DFT results

PBEsol predicts that SrPdAg (P-6m2) has a volume per atom of 24.0 Å³/atom.
PBEsol predicts that IrRhScSi2 (I-4m2) has an elastic stiffness c33 of 329.8 GPa, an elastic stiffness c44 of 73.53 GPa, a Poisson's ratio from the Hill-averaged bulk and shear moduli of 0.292, a vL (polycrystal) of 6.013 km/s, a polycrystalline transverse sound velocity of 3.259 km/s and a ΘD (elastic) of 436.0 K.
LDA gives Sr2PbO4-type cadmium stannate (+2.4% biaxial strain in the (100) plane) a calculated bandgap of 0.42 eV.
MACE-MPA-0 (machine-learned potential) gives Nb5S6Ta (P-31m) (+3% biaxial strain in the (0001) plane) (remark: without LO-TO splitting) a highest phonon wavenumber at q = 0 (without LO–TO splitting) of 361 1/cm.
Measurements on unstrained Al2Se3 (α, monoclinic, Cc) find a band gap of 3.1 eV. HLE16 gives Al2Se3 (aluminum selenide) (Cc) (-1% biaxial strain in the (001) plane) a calculated smallest direct gap of 2.441 eV.
HISS predicts that FrRbAg2Te2 (P-3m1) (at 4.5 GPa) has a lowest q = 0 optical phonon frequency ν_opt (minus sign if imaginary) of 49.73 1/cm.
SCAN predicts that Ga4P3Sb (I-42m) (remark: doubtful: it includes the strain energy of another functional's geometry) has an E_form of -0.34 eV/atom.
PBEsol predicts that MgO4SnZn (Imma) has a volume per atom of 11.5 Å³/atom.
PET-OMat-S (machine-learned potential) gives ordered Ge0.25Si0.75 (P-4m2) (+4.5% shear strain between [100] and [001]) an energy relative to the unstrained structure of 9.441 meV atom⁻¹ and a tangential stress of 3.126 GPa.
SOGGA gives RhSc5 (C2/m) a calculated bandgap of 0.00 eV.
PET-OMat-S (machine-learned potential) gives ordered PbGe0.5Sn0.5 (P3m1) (remark: without LO-TO splitting) a highest phonon wavenumber at q = 0 (without LO–TO splitting) of 162 1/cm.
LDA gives Bi3O2S3 (I4/mmm) (remark: doubtful: it includes the strain energy of another functional's geometry) an E_form of -0.92 eV/atom.
PBEsol predicts that SnZrF6 (R-3) has a static dielectric constant κ of 13.8.
r²SCAN+rVV10 gives CaMg2P2 (P-3m1) a volume per atom of 21.4 Å³/atom.
PBEsol gives Cu3S2TaTe2 (Cmm2) (at 4 GPa) a lowest q = 0 optical phonon frequency ν_opt (minus sign if imaginary) of 64.04 1/cm, an average ε∞ of 9.510 and a n∞ (orientational average) of 3.084.
rev-vdW-DF2 predicts that 3R-tungsten disulfide (R3m) (+4.5% shear strain between [1-100] and [11-20]) has a mean NN distance of 2.400 angstrom, a shortest W–neighbor distance in the first coordination shell of 2.399 angstrom and a maximum first-shell bond length around tungsten of 2.435 angstrom.
PBEsol gives KLiSO4 (F-43m) (remark: without LO-TO splitting) a highest phonon wavenumber at q = 0 (without LO–TO splitting) of 1124 1/cm.
LDA predicts that AgAsGa2Te2 (I-4m2) has a volume per atom of 26.5 Å³/atom.
MS-PBEl gives Cu2ZnSnSe3S (Cm) (remark: doubtful: it includes the strain energy of another functional's geometry) an E_form of -0.33 eV/atom.
PBEsol predicts that TlNaCdSnS4 (I-4) has a lowest q = 0 optical phonon frequency ν_opt (minus sign if imaginary) of 39.84 1/cm, an average ε∞ of 6.279, a n∞ (orientational average) of 2.506 and a Δn (ne − no) of -0.162.
rev-vdW-DF2 gives AsSSi (P-1) (+2.4% uniaxial strain along [100]) (remark: without LO-TO splitting) a highest phonon wavenumber at q = 0 (without LO–TO splitting) of 517 1/cm.
HSE06 gives CaZn3Al (I4mm) a calculated bandgap of 0.00 eV.
rVV10 predicts that HI2La (P63/mmc) has a bulk modulus K of 26 GPa.
PBEsol predicts that AlBGa2P4 (Amm2) (-4.5% uniaxial strain along [010]) (remark: doubtful) has a static dielectric constant κ of 12.2.
r2SCAN gives WCu2 (I4/mmm) a volume per atom of 13.0 Å³/atom.
optB88-vdW predicts that Hf2InZn (P4/mmm) has an electronic density of states near the Fermi level (within about 0.2 eV) of 0.809 states/eV per atom and a ⟨vF⟩ of 3.436 10⁵ m/s.
HSE06 predicts that ordered In0.25Al0.75P0.75As0.25 (Pm) (on the lattice of GaAl3P3As) has a calculated bandgap of 2.04 eV.
PET-MAD-S 1.6 (machine-learned potential) predicts that BiF6Fr (R-3) has a volume per atom of 18.7 Å³/atom.
HSE06 gives Al4FeNi3 (P4/mmm) (+1.2% biaxial strain in the (100) plane) a lowest q = 0 optical phonon frequency ν_opt (minus sign if imaginary) of 122.7 1/cm.
HSE06 gives LuH2S2Cl (P21/m) a calculated smallest direct gap of 3.451 eV.
HSE06 gives Al2B3N5 (I-4m2) (at 8 GPa) a calculated bandgap of 3.72 eV.
r2SCAN predicts that ordered Cd0.5Hg0.5C2N2SeS (C2) has a largest normal-mode wavenumber at the simulation cell's Brillouin-zone center of 2200 1/cm and an energy of mixing ΔE_mix (reference states: CdHgC4N4Se4 and CdHgC4N4S4, both in space group I-4) of 0.178 meV atom⁻¹.